DFT results

| Crystal | Symmetry | experiment | Theory | Remark | Result |
|---|---|---|---|---|---|
| MnFeSc2O6 | Pc | - | r²SCAN | - | calculated E_gap 0.8 eV |
| Fe2RhPt4Cu | P4mm | - | r²SCAN | - | largest local moment 3.31 Bohr magnetons; magnetisation μ_0M 0.92 T; magnitude of the spin polarization at the Fermi level 32 %; min(E_non-FM) − E_FM 8 meV per magnetic atom |
| Mg3Au2In3 | Pn-3m | - | r²SCAN | - | calculated E_gap 0.0 eV |
| Sr2MnPdSi | Cmcm | - | r²SCAN | - | ρ 4.84 g/cm^3; E_coh per atom 3.63 eV atom⁻¹; DOS at E_F 0.24 per eV per atom |
| Cs2AuO | Pnnm | - | r²SCAN | - | cell volume per atom 30 Å^3/atom |
| CrSiO4 | P2_1/c | - | the learned potential PET-OMATPES, at its own relaxed structure and not DFT's | - | volume after relaxation with a machine learning potential 8.56 Å^3/atom; formation energy ΔE_f with structures relaxed and evaluated by a machine-learned interatomic potential -2.509 eV atom⁻¹; MLIP energy above competing phases (MLIP-relaxed structures) 105 meV atom⁻¹ |
| AgCuInGaSe4 | I-4 | - | r²SCAN+rVV10 | - | net magnetic moment μ 0.0 μ_B/atom |
| Cs2SbICl5 | Cmmm | - | HSEsol | - | cell volume per atom 34 Å^3/atom |
| Ba2MnO3 | C222_1 | - | a study of an altermagnet's splitting in HSE06 (with r²SCAN's k-mesh correction) | from a coarse k-mesh | average altermagnetic spin splitting (HSE06) 0.032 eV |
| double perovskite Ba2LuBiO6 | - | - | r²SCANh | - | calculated minimum direct energy gap 3.42 eV; ρ 8.13 g/cm^3 |
| PdTeCl2 | P-1 | - | HSE06 | - | calculated E_gap 1.7 eV |
| CdZrF6 | Fm-3m | - | PBE0 | - | formation energy from the elements -3.4 eV atom⁻¹ |
| Li5GeN3 | Imm2 | - | PBEsol | - | formation energy from the elements -0.6 eV atom⁻¹ |
| Na2SrCo(PO4)2 | P21/c | - | r²SCAN | the magnetic order is undecided | largest local moment 2.60 Bohr magnetons; magnetisation μ_0M 0.00 T; min(E_non-FM) − E_FM -2 meV per magnetic atom |
| Bi2CuFeO6 | R3 | - | r²SCAN+U | - | ρ 8.70 g/cm^3; E_compound − E_competing phases 40 meV atom⁻¹ |
| SiO2 | C222_1 | SiO2 (amorphous, fused silica): band gap 8.9 eV | r²SCAN | - | calculated E_gap 6.3 eV |